Simulation summary

| Crystal | Case | Theory | Remark | Shortest bond from adsorbate C to surface Mo [Å] |
|---|---|---|---|---|
| atomic C adsorbed on Mo(110) precovered with 8.9 Cl per nm² | 1.12 nm² cell | rev-vdW-DF2 | the surface itself rearranges; the layer rearranges into a higher form than its reference, and a lower one may exist | 1.98 |